| Compound | Symmetry | System | Theory | Remark | Result |
|---|---|---|---|---|---|
| Pd5Ba2Ge4 | Cmce | r2SCAN-relaxed structure, c < a < b | r2SCAN+SOC | - | ρ₀λ product along a (constant mean free path approximation) 30.1 ×10⁻¹⁶ Ω m²; ρ₀λ product along b (constant mean free path approximation) 48.1 ×10⁻¹⁶ Ω m²; c-axis ρ₀λ figure of merit in the constant-mean-free-path approximation 21.5 ×10⁻¹⁶ Ω m²; resistivity-mean free path product ρλ in the constant-λ approximation (from the orientationally averaged conductivity) 29.8 ×10⁻¹⁶ Ω m² |
| Ba | Fm-3m | r²SCAN geometry | LAK | the lattice has imaginary phonons at 295 K in one or more functionals | ρ₀λ product (constant mean free path approximation) 75.2 ×10⁻¹⁶ Ω m² |
| In6Au4K | P-6m2 | r²SCAN geometry | PBEsol | - | ρ₀λ product along a (constant mean free path approximation) 21.3 ×10⁻¹⁶ Ω m²; c-axis ρ₀λ figure of merit in the constant-mean-free-path approximation 13.2 ×10⁻¹⁶ Ω m²; resistivity-mean free path product ρλ in the constant-λ approximation (from the orientationally averaged conductivity) 17.7 ×10⁻¹⁶ Ω m² |
| ZnYGe | P63/mmc | r²SCAN geometry | r2SCAN | - | ρ₀λ product along a (constant mean free path approximation) 34.0 ×10⁻¹⁶ Ω m²; c-axis ρ₀λ figure of merit in the constant-mean-free-path approximation 56.3 ×10⁻¹⁶ Ω m²; resistivity-mean free path product ρλ in the constant-λ approximation (from the orientationally averaged conductivity) 39.2 ×10⁻¹⁶ Ω m² |
| Rh6SrAs4 | P-6m2 | r²SCAN geometry | LAK | - | ρ₀λ product along a (constant mean free path approximation) 19.0 ×10⁻¹⁶ Ω m²; c-axis ρ₀λ figure of merit in the constant-mean-free-path approximation 18.5 ×10⁻¹⁶ Ω m²; resistivity-mean free path product ρλ in the constant-λ approximation (from the orientationally averaged conductivity) 18.8 ×10⁻¹⁶ Ω m² |
| Zr4CuP | P4/mcc | r2SCAN structure | r2SCAN | - | ρ₀λ product along a (constant mean free path approximation) 21.3 ×10⁻¹⁶ Ω m²; c-axis ρ₀λ figure of merit in the constant-mean-free-path approximation 12.8 ×10⁻¹⁶ Ω m²; resistivity-mean free path product ρλ in the constant-λ approximation (from the orientationally averaged conductivity) 17.5 ×10⁻¹⁶ Ω m² |
| In3Mg | Pm-3m | - | PBEsol | not checked against measurements | ρ₀λ product (constant mean free path approximation) 9.31 ×10⁻¹⁶ Ω m² |
| InCu2Y2 | P4/mbm | r²SCAN geometry | r2SCAN | - | ρ₀λ product along a (constant mean free path approximation) 17.0 ×10⁻¹⁶ Ω m²; c-axis ρ₀λ figure of merit in the constant-mean-free-path approximation 9.18 ×10⁻¹⁶ Ω m²; resistivity-mean free path product ρλ in the constant-λ approximation (from the orientationally averaged conductivity) 13.3 ×10⁻¹⁶ Ω m² |
| GaLi2 | Cmcm | r2SCAN-relaxed structure, c < a < b | PBEsol | - | ρ₀λ product along a (constant mean free path approximation) 16.4 ×10⁻¹⁶ Ω m²; ρ₀λ product along b (constant mean free path approximation) 20.0 ×10⁻¹⁶ Ω m²; c-axis ρ₀λ figure of merit in the constant-mean-free-path approximation 11.5 ×10⁻¹⁶ Ω m²; resistivity-mean free path product ρλ in the constant-λ approximation (from the orientationally averaged conductivity) 15.2 ×10⁻¹⁶ Ω m² |
| Cu2MgLa | P63/mmc | r²SCAN geometry | r2SCAN+SOC | - | ρ₀λ product along a (constant mean free path approximation) 10.7 ×10⁻¹⁶ Ω m²; c-axis ρ₀λ figure of merit in the constant-mean-free-path approximation 24.2 ×10⁻¹⁶ Ω m²; resistivity-mean free path product ρλ in the constant-λ approximation (from the orientationally averaged conductivity) 13.1 ×10⁻¹⁶ Ω m² |
| Ni12Lu2P7 | P-6 | r²SCAN geometry | LAK | - | ρ₀λ product along a (constant mean free path approximation) 60.9 ×10⁻¹⁶ Ω m²; c-axis ρ₀λ figure of merit in the constant-mean-free-path approximation 13.6 ×10⁻¹⁶ Ω m²; resistivity-mean free path product ρλ in the constant-λ approximation (from the orientationally averaged conductivity) 28.1 ×10⁻¹⁶ Ω m² |
| Pt2In3 | P-3m1 | r2SCAN structure | HSE06 | - | ρ₀λ product along a (constant mean free path approximation) 15.5 ×10⁻¹⁶ Ω m²; c-axis ρ₀λ figure of merit in the constant-mean-free-path approximation 28.2 ×10⁻¹⁶ Ω m²; resistivity-mean free path product ρλ in the constant-λ approximation (from the orientationally averaged conductivity) 18.2 ×10⁻¹⁶ Ω m² |
| A15 IrMo3 | - | r²SCAN geometry | r2SCAN | the lattice has imaginary phonons at 295 K in one or more functionals | ρ₀λ product (constant mean free path approximation) 8.98 ×10⁻¹⁶ Ω m² |
| OsW2B2 | Pnnm | r2SCAN-relaxed structure, c < a < b | HSE06 | - | ρ₀λ product along a (constant mean free path approximation) 21.3 ×10⁻¹⁶ Ω m²; ρ₀λ product along b (constant mean free path approximation) 16.0 ×10⁻¹⁶ Ω m²; c-axis ρ₀λ figure of merit in the constant-mean-free-path approximation 11.0 ×10⁻¹⁶ Ω m²; resistivity-mean free path product ρλ in the constant-λ approximation (from the orientationally averaged conductivity) 15.0 ×10⁻¹⁶ Ω m² |
| Pt2YB | P6222 | r²SCAN geometry | LAK | - | ρ₀λ product along a (constant mean free path approximation) 80.9 ×10⁻¹⁶ Ω m²; c-axis ρ₀λ figure of merit in the constant-mean-free-path approximation 44.8 ×10⁻¹⁶ Ω m²; resistivity-mean free path product ρλ in the constant-λ approximation (from the orientationally averaged conductivity) 63.8 ×10⁻¹⁶ Ω m² |
| ZnNaSb | P4/nmm | r²SCAN geometry | r2SCAN | it has a gap, or nearly one, in some functional, so may be no metal | ρ₀λ product along a (constant mean free path approximation) 106 ×10⁻¹⁶ Ω m²; c-axis ρ₀λ figure of merit in the constant-mean-free-path approximation 640 ×10⁻¹⁶ Ω m²; resistivity-mean free path product ρλ in the constant-λ approximation (from the orientationally averaged conductivity) 147 ×10⁻¹⁶ Ω m² |